First-principles data

the reaction NiCp2(g) + 3 Al(N(CH3)2)3(g) → NiAl3(s) + 9 CH3NCH2(g) + 5 C2H2(g) + 9/2 H2(g) by r2SCAN+rVV10//rev-vdW-DF2 (remark: this method missed its lab check, putting depositions too far uphill) => E_elec(products) − E_elec(reactants) 23.11 eV, Gibbs free energy of reaction at 200 °C and 1 bar partial pressure of each gas 10.38 eV, Gibbs free energy of reaction at 300 °C and 1 bar partial pressure of each gas 8.14 eV, Gibbs free energy of reaction at 400 °C and 1 bar partial pressure of each gas 5.89 eV
baddeleyite-type HfO2, Mg_Hf–W_Hf pair, charge +1, spin 1/2, about C1 symmetry, nucleus: O with 3 Hf at 2.03 to 2.14 Å, 2.79 Å from the atom with the most spin by HSE06 hybrid DFT (remark: this charge is never the stable one) => a_iso(¹⁷O) -7.15 MHz, ¹⁷O anisotropic HFCC A_aniso (A∥ = A_iso + 2A_aniso) -6.65 MHz, ¹⁷O quadrupole coupling constant -1.15 MHz, nuclear quadrupole coupling asymmetry η 0.46, Voronoi spin population of the atom 0.037 electrons, atomic s spin population ρ_s (PAW sphere) 0.001 electrons
the reaction CH3CH(CH3)OH* → CH3CH(CH3)O* + H* on Co(0001) by harmonic transition-state theory on r2SCAN+rVV10//rev-vdW-DF2 (remark: the same calculation in rev-vdW-DF2 missed its lab check on barriers) => log10 of the forward rate coefficient in s⁻¹ at 200 °C 7.1, log10 of the forward rate coefficient in s⁻¹ at 300 °C 8.1, log10 of the forward rate coefficient in s⁻¹ at 400 °C 8.9, log10 of the reverse rate coefficient in s⁻¹ per surface site at 300 °C, for unit coverages of the reacting species -2.0, log10 of the reaction probability per incident gas molecule at 300 °C -1.4
reaction Rh(cod)(Cp)* → Rh(cyclo[CCH2CH2CHCHCH2CH2CH])(Cp)* + H* on Rh(211) precovered with 11.2 H per nm², 1.78 nm² cell, cod: 1,5-cyclooctadiene by harmonic transition-state theory on rev-vdW-DF2 (remark: this method missed its lab check on clean surfaces' barriers; the barrier may be too high, as the path starts above the reactants' lowest state; may be too fast, as any rise to the separated fragments isn't counted) => log10 of the unblocked reaction probability per gas-surface encounter at 300 °C (no blocking by the layer) 0.0
zircon (ZrSiO4), F_O–La_Zr pair, most stable geometry for each charge state by DD-r2SCAN (remark: not checked against measurements) => defect relaxation volume for q = 0 16.9 Å3, formation energy sensitivity to equibiaxial tensile strain in the (001) plane for the defect with charge 0, ∂E_form/∂ε -309 meV/%, lowest slope of formation energy vs. tensile strain among defect orientations, uniaxial stress along [100], charge 0 -159 meV/%, strain sensitivity of the defect formation energy under [100] uniaxial tensile stress, signed maximum over orientations (q = 0) -135 meV/%
IrAl [Pm-3m], random substitution of iridium by chlorine, 6.1 defects per 100 lattice sites, i.e. 12% of the Ir sublattice by r2SCAN on PBEsol geometries (remark: many defects may have changed form on relaxing; not fully relaxed) => approximate Ir share of the projected DOS at the Fermi level 91 %, approximate Al share of the projected DOS at the Fermi level 6 %, approximate Cl share of the projected DOS at the Fermi level 4 %
θ-Al2O3 [C2/m], Hf on Al's site next to interstitial H, charge +1, spin 1/2, on the Al site with 6 O at a mean 1.93 Å, about Cs symmetry, nucleus: Al with 6 O at 1.88 to 2.00 Å, 4.75 Å from the atom with the most spin by HSE06 hybrid DFT (remark: this charge is never the stable one; the isotropic part lacks core polarization) => smallest-magnitude principal component of A(²⁷Al) 20.3 MHz, intermediate-magnitude principal component of A(²⁷Al) 20.4 MHz, aluminum-27 A-tensor principal value with the largest magnitude 24.0 MHz
one Hf atom on substrate-free monolayer 1H-WSe2 with a W-centred vacancy complex that includes all six Se neighbours, three from each face by r2SCAN+rVV10 (remark: this method missed its lab check; may not be converged; includes a lasting relaxation of the sheet; the empty opening is metastable) => saddle-point energy for permeation relative to the free atom -8.85 eV, energy of the penetration transition state referenced to bulk Hf -2.16 eV, transition-state energy for passing through the sheet, relative to an adatom on the pristine sheet -7.07 eV
4H-SiC, B_Si–Mg_Si pair, 4H polytype, charge -1, spin 1, on the quasi-cubic site of Si and the quasi-cubic site of Si, about C1 symmetry, nucleus: C with 1 B at 1.78 Å and 3 Si at 1.88 to 1.90 Å, 2.63 Å from the atom with the most spin by DD-PBE0 on HSE06 geometries (remark: the ground state is unsure) => ¹³C Fermi contact term a 27.8 MHz, ¹³C anisotropic hyperfine parameter b (A∥ = a + 2b) 4.93 MHz, Voronoi spin population of the atom 0.101 electrons
Ga7AlAs8 [F-43m], interstitial B, an ordered alloy by HSE06 hybrid DFT (remark: a lower state may be missing; spin-orbit coupling matters here, and is left out; this method missed its lab check) => trap level E_t − E_v (+1/-1) 1.14 eV, trap depth E_c − E_t (+1/-1) 0.34 eV
SiH3SiH2 adsorbed on CsCl-type RuSi(110), Ru/Si termination, Si precoverage 8.2 nm⁻², supercell area of 0.97 nm² by RPBE//rev-vdW-DF2 (remark: the same calculation in rev-vdW-DF2 missed its lab check on clean surfaces; the surface itself rearranges; an adsorbed state may be short-lived; a bond is so stretched that an adsorbate may be little more than its pieces; the clean surface was searched harder than the layer) => adsorption energy penalty vs. the clean surface (positive = weaker binding) 1.29 eV
silicon (space group Fd-3m) with a substitutional sulfur concentration of 1.5×10²¹ atoms/cm³ (3.12 at.%), periodically repeated neutral dopants, lattice constants fixed at the undoped r2SCAN values, no SOC by r2SCAN meta-GGA (remark: not checked against measurements; its carriers are neither clearly free nor bound) => calculated mean energy of the in-gap dopant band (VBM = 0) 0.91 eV, calculated bottom of the impurity band in the band gap, measured from the valence band maximum 0.38 eV, calculated upper edge of the dopant-induced band in the gap with respect to the valence-band maximum 1.15 eV, occupied fraction of the impurity-derived gap states 94 %, dopant (S) contribution to the in-gap defect band 15 %, weight of the in-gap impurity band on the neighbors of S 36 %